Calculated properties

| formula | symmetry | system | theory | remark | result |
|---|---|---|---|---|---|
| Pd2Al3 | P-3m1, #164 | (01-12) facet, D513, slab thickness 16.9 Å, 1×1 in-plane cell relaxed, both faces terminated by Pd and Al, cleaved between layers 1.93 Å apart, for Al lying 0.11 Å below the outermost atom | r2SCAN meta-GGA | the indices depend on the axes' setting, which may be turned 180° about c from the usual one | atomic displacement along the outward surface normal from the bulk-truncated position -0.06 Å; in-plane displacement from the bulk position 0.09 Å; QTAIM atomic charge 1.27 e; shortest Al-Pd interatomic distance 2.562 Å |
| Cu(111) (clean surface) | - | surface Cu atom (bonded to H and 9 Cu; level with the adsorbate-free surface's top heavy atom; one of 2 alike) beside the adsorbed product of the step GeH4 → GeH3* + H*, at a coverage of 1.14/nm² | PBEsol ΔSCF on r2SCAN+rVV10 geometries | its lab check passed, but had no case like this; the product may have lower forms | Cu 2p3/2 core-level binding energy (CLBE, Fermi-level reference, aligned to one measured peak) 932.73 eV; Cu 2p3/2 binding energy shift relative to the substrate peak -0.08 eV |
| the second intermediate in the aqueous cleavage of the Si-N bond of Si(OH)2F-NHSiH3 (a cluster model of silicon nitride) by H2PO4⁻ | - | 3 further explicit waters, etchant at 1 mol/L, associative path; at this point: adduct | ωB97M-V/SMD//B3LYP-D4 | - | Wiberg index of the scissile Si–N bond to the leaving group 0.40; IAO atomic charge at the Si centre 1.90 e; leaving N atom charge (IAO) -0.95 e |
| gold dialuminide | Fm-3m, #225 | bound S–vacancy pair, with the vacancy on the Au site,, S neighboring 8 Al, incl. Au vacancy formation, μ_S from H2S with H2 as product, μ_Au from pure Au | RPBE on rescaled r2SCAN geometries | not checked against measurements | solution energy E_sol excluding zero-point energy 2.02 eV; ZPE-corrected solution energy (ZPE from r2SCAN) 1.90 eV |
| amorphous ternary oxide containing indium and gallium in a mole ratio of 1 to 5 | - | O atom (bonded to 1 In and 2 Ga at 1.84 to 2.19 Å), defect-free, melt-quenched sample 8 | r2SCAN meta-GGA | such values missed their lab check; a learned potential made the glass | ¹⁷O quadrupolar coupling constant C_Q 5.52 MHz; quadrupolar asymmetry 0.47 |
| amorphous In-Ga-Zn oxide (In:Ga:Zn = 3:1:1) | - | O atom (neighbours Zn at 1.91 Å (which has 4 O), Zn at 1.97 Å (3 O), In at 2.04 Å (4 O); 2.39 Å from the defect) at an O vacancy (charge 0; the missing O was bonded to 2 In and 2 Zn; nearest metals Zn at 1.6 Å, Zn at 1.8 Å, In at 1.8 Å, In at 2.5 Å and Zn at 3.7 Å), 1 eV broadening, energy scale calibrated to ZnO's measured peak | r2SCAN with half a core hole | not checked against measurements; a learned potential made the glass | peak absorption cross section at the oxygen K edge (1st peak out of 4) 0.69 Mb; absolute height of the 2nd of 4 peaks in the oxygen K-edge absorption spectrum 0.73 Mb; O K-edge NEXAFS cross section at the 3rd of 4 maxima 1.04 Mb; σ_peak (O K-edge, peak 4 of 4) 0.65 Mb |
| amorphous oxide with a metal composition of In:Ga:Zn = 1:3:6 | - | Zn atom (bonded to 4 O; 3.67 Å from the defect) at an O vacancy (charge +2; the missing O was bonded to 1 Ga and 3 Zn; nearest metals Zn at 2.2 Å, Ga at 2.3 Å, Zn at 2.5 Å, Zn at 2.6 Å and Ga at 3.1 Å) | r2SCAN meta-GGA | not checked against measurements; a learned potential made the glass; includes a lasting rearrangement of the glass; without the cell's charged background, about 0.2 eV higher per unit of positive charge; with the core hole its sign may differ | initial-state Zn 1s core-level shift (CLS) from the mean Zn binding energy in the defect-free film 0.22 eV; change in the atom's initial-state Zn 1s binding energy on introducing the defect -0.13 eV |
| aminated monoclinic HfO2(001), with 3.8 bridging NH2 and 3.8 bridging OH per nm² | - | O atom (in C7H5CoO2; bonded to C, and to 2 Hf of the surface) of reacted CoCp(CO)2 (turned into C7H7CoNO2 (with NH2 from the slab, on Hf)), coverage 0.95 per nm² | r2SCAN on r2SCAN+rVV10 geometries | the surface is metastable, as it has a lower form; other products may be lower; less sure, as electrons probably drifted into a level that the hole pulls down | Bader charge on O in the core-hole state, including the charge of the hole -0.78 e; gain in QTAIM electron population of the adsorbate due to the core hole (exaggerates the charge transfer) 0.31 |
| amorphous oxide with a metal composition of In:Ga:Zn = 1:4:1 | - | In atom (bonded to 5 O; to 6 O without the defect; 2.39 Å from the defect) at an O vacancy holding one H (charge +1; as H on metal; the missing O was bonded to 1 In, 2 Ga and 1 Zn; nearest metals Ga at 1.8 Å, Zn at 2.1 Å, Ga at 2.3 Å, In at 2.4 Å and Ga at 3.5 Å) | r2SCAN meta-GGA | such values missed their lab check, which had only other elements; a learned potential made the glass | ¹¹⁵In quadrupole coupling C_Q (eQV_zz/h) 99 MHz; quadrupolar asymmetry 0.72 |
| H-adatom-decorated Ni_Mo in isolated 1L 2H-MoS2 | - | - | HSE06 hybrid DFT | such values missed their lab check | (+/0) level relative to the valence band maximum 0.58 eV; (+/0) level's depth below the conduction band minimum 1.64 eV; (+1/0) charge transition level relative to the vacuum level -5.80 eV; (0/−) level relative to the valence band maximum 1.44 eV; (0/−) level's depth below the conduction band minimum 0.78 eV; (0/-1) charge transition level relative to the vacuum level -4.93 eV |
| gaseous CoCl2(OMe2) | - | name: dichloro(dimethyl ether)cobalt | binary-encounter-Bethe (BEB) theory on Hartree-Fock orbitals with an ωB97M-V threshold | not checked against measurements; Hartree-Fock's electronic state differs from DFT's, so it's rougher | total electron-impact ionization cross section at 10 eV 0.0170 Å²; total electron-impact ionization cross section at 12 eV 0.288 Å² |
| silicon dangling bond back-bonded to three silicon atoms near the interface of Al2O3 with Si(001) | - | 0.5 Å into the Si from interface 2, the lower (001) face of Si against Al2O3, total charge 0, reaction: Si-F + H2O → Si-OH + HF | HISS | one path at one site in one model; an end point may not be fully relaxed; not checked against measurements | E(initial) w.r.t. isolated passivated site (q = 0) + gas-phase H2O -0.25 eV |
| regular Hf–O bond near the a-HfO2/monolayer MoS2 interface | - | 1.6 Å into the amorphous HfO2 from interface 1, total charge 0, reaction: Hf-O + H2 → Hf-H + H-O | HSE06+D3(BJ) | one path at one site in one model; not checked against measurements | ΔEIS vs. neutral site + H2(g) 0.50 eV; transition-state energy relative to the isolated neutral site and gas-phase H2 1.04 eV; energy of the reaction-path end point relative to the neutral site and H2 at infinite separation 0.79 eV |
| IrCl(CO)3(ads) → Ir(CO)3(ads) + Cl(ads) on Ir(111) at a B precoverage of 21.3 nm⁻² | - | 1.03 nm² of surface per periodic cell | RPBE//rev-vdW-DF2 | the surface itself rearranges; the layer rearranges into a higher form than its reference, and a lower one may exist; the search may have missed a lower arrangement of the layer; no saddle, as the path falls straight to the products; the top lies below the separated reactants or products | E_max(proposed path) − E(gas-phase reactant) -0.82 eV |
| hafnium(III) nitride | Fm-3m, #225 | V impurity, rich limits from the elemental reference phases or the onset of spontaneous vacancy formation, neglecting secondary compound phases | r2SCAN meta-GGA | not checked against measurements | activation energy for interstitial diffusion at equilibrium under Hf-rich conditions, referenced to the most stable site 8.85 eV; activation energy for interstitial diffusion at equilibrium under N-rich conditions, referenced to the most stable site 9.74 eV |
| perovskite BaTiO3 with 2 Ca for Ba and 2 Zr for Ti in 8 formula units | - | one quasi-random cell, stress-free, space group Cm, pseudocubic axes a ≤ b ≤ c | DFT (PBEsol) | not checked against measurements; its symmetry isn't settled | unit-cell edge length a 3.979 Å; lattice constant b 3.979 Å; c 4.123 Å; formula-unit volume 65.29 Å3; mean interoctahedral B–X–B bond angle 170.8 degrees; maximum absolute deviation of the lattice angles α, β, γ from 90° 0.4 degrees |